Calculated properties

xenotime-type lutetium phosphate, +1.5% uniaxial strain along [001]; PBEsol; strain energy 2.413 meV/atom; tension-positive uniaxial stress 4.449 GPa
CdI2-type hafnium disulfide, +1.5% biaxial strain in the (0001) plane; PET-OMat-S+D3(BJ) (machine-learned potential); strain energy 4.944 meV/atom; mean in-plane stress (negative in compression) 2.439 GPa
Ta₂Pb (space group I4/mmm), -1.2% biaxial strain in the (110) plane; MACE-MPA-0 (machine-learned potential); strain energy 5.970 meV/atom; mean in-plane stress (negative in compression) -4.286 GPa
Hf₂ZrS₆ (space group Cm), -1% uniaxial strain along [100]; r²SCAN+D3(BJ)-ATM+SOC; strain energy 0.688 meV/atom; tension-positive uniaxial stress -0.985 GPa
magnesium metavanadate (space group C2/m), -1.6% biaxial strain in the (010) plane; PBEsol; strain energy 2.090 meV/atom; mean in-plane stress (negative in compression) -1.546 GPa
rhombohedral lanthanum gallate, +3.6% uniaxial strain along [1-100]; r2SCAN; strain energy 10.99 meV/atom; tension-positive uniaxial stress 8.170 GPa
ordered Mg₀.₅Zn₀.₅O (space group Pmn2₁), -0.8% biaxial strain in the (001) plane; r2SCAN; strain energy 0.960 meV/atom; mean in-plane stress (negative in compression) -1.091 GPa
B4 zinc oxide, +4.5% shear strain between [1-100] and [11-20]; Tersoff (force field); strain energy 3.267 meV/atom; shear stress σs 1.787 GPa
Ga5AlP4As2 (space group P3m1), +1% uniaxial strain along [11-20]; LDA; strain energy 0.807 meV/atom; tension-positive uniaxial stress 1.230 GPa
ordered Mg₀.₇₅Zn₀.₂₅O (space group Pmmm), -3% uniaxial strain along [010]; PET-OMAD-S+D3(BJ) (machine-learned potential); strain energy 7.444 meV/atom; tension-positive uniaxial stress -8.966 GPa
Cu2SiS3 (space group Imm2), -0.75% biaxial strain in the (010) plane; PBEsol+D3; strain energy 1.022 meV/atom; mean in-plane stress (negative in compression) -1.290 GPa
ordered Sn₀.₁Si₀.₃Ge₀.₆ (space group Cm), +3.38% shear strain between [010] and [100]; PBEsol; strain energy 3.105 meV/atom; shear stress σs 1.283 GPa
rubidium tellurite (space group P321), -0.75% biaxial strain in the (0001) plane; r²SCAN-L; strain energy 0.691 meV/atom; mean in-plane stress (negative in compression) -0.443 GPa
MgBi2O6 (space group P42/mnm), -0.5% biaxial strain in the (001) plane; LDA; strain energy 0.438 meV/atom; mean in-plane stress (negative in compression) -1.098 GPa
AlBN₂ (space group P4̄m2), -1.5% uniaxial strain along [100]; PBEsol; strain energy 3.097 meV/atom; tension-positive uniaxial stress -8.239 GPa
CaGeO3 perovskite (space group Pnma), -0.75% biaxial strain in the (100) plane; rigid-ion Morse (force field); strain energy 1.670 meV/atom; mean in-plane stress (negative in compression) -3.396 GPa
CeCuGe (space group P6₃/mmc), +0.8% biaxial strain in the (0001) plane; PET-OMat-S (machine-learned potential); strain energy 0.957 meV/atom; mean in-plane stress (negative in compression) 0.926 GPa
CaSnO3 (space group R-3), -2% uniaxial strain along [11-20]; MACE-MPA-0 (machine-learned potential); strain energy 2.709 meV/atom; tension-positive uniaxial stress -3.068 GPa
Cs₂TiSe₃ (space group Cmcm), -2% biaxial strain in the (010) plane; PET-MAD-S 1.6 (machine-learned potential); strain energy 3.966 meV/atom; mean in-plane stress (negative in compression) -0.926 GPa
B₂Al₄P₅As (space group P3m1), +0.75% biaxial strain in the (0001) plane; CHGNet 0.3.0 (machine-learned potential); strain energy 0.343 meV/atom; mean in-plane stress (negative in compression) 0.475 GPa
RbKPdBr₄ (space group Pmmm), +1.12% shear strain between [001] and [100]; PBEsol; strain energy 0.088 meV/atom; shear stress σs 0.073 GPa
MgCdZnO₃ (space group P3m1), -1.5% biaxial strain in the (0001) plane, other dimensions held; r2SCAN; strain energy 5.278 meV/atom; mean in-plane stress (negative in compression) -4.184 GPa
rock-salt barium telluride, +1.5% biaxial strain in the (001) plane, other dimensions held; LDA; strain energy 5.671 meV/atom; mean in-plane stress (negative in compression) 1.444 GPa
wurtz-kesterite copper zinc silicon sulfide, +1.5% biaxial strain in the (001) plane; PBEsol; strain energy 3.952 meV/atom; mean in-plane stress (negative in compression) 2.388 GPa
zinc-blende ZnS, -1% biaxial strain in the (111) plane; r2SCAN; strain energy 2.115 meV/atom; mean in-plane stress (negative in compression) -1.658 GPa
zirconium germanate (space group Cmmm), -2.25% uniaxial strain along [100]; SevenNet-l3i5 (machine-learned potential); strain energy 5.589 meV/atom; tension-positive uniaxial stress -6.865 GPa
GaAl2BN4 (space group I-42m), -2% biaxial strain in the (001) plane; PBEsol; strain energy 8.895 meV/atom; mean in-plane stress (negative in compression) -7.716 GPa
MgZn₄S₃Se₂ (space group R3m), +3.6% uniaxial strain along [1-100], other dimensions held; PBEsol; strain energy 8.869 meV/atom; tension-positive uniaxial stress 3.661 GPa
La₆Cu₂SiGeSe₁₄ (space group P3), -1.2% uniaxial strain along [1-100]; r2SCAN; strain energy 0.905 meV/atom; tension-positive uniaxial stress -0.953 GPa
rock-salt lead selenide (space group Fm3̄m), +4.5% shear strain between [110] and [001]; r2SCAN; strain energy 3.405 meV/atom; shear stress σs 0.823 GPa
lithium tetraiodoaluminate (space group I4̄), -1.5% biaxial strain in the (100) plane; TM (remark: doubtful: the cell may not be fully relaxed); strain energy 3.864 meV/atom; mean in-plane stress (negative in compression) -0.459 GPa
Ca₃MgO₄ (space group Cmmm), +1.6% uniaxial strain along [001]; r²SCAN+D3(BJ); strain energy 1.977 meV/atom; tension-positive uniaxial stress 3.136 GPa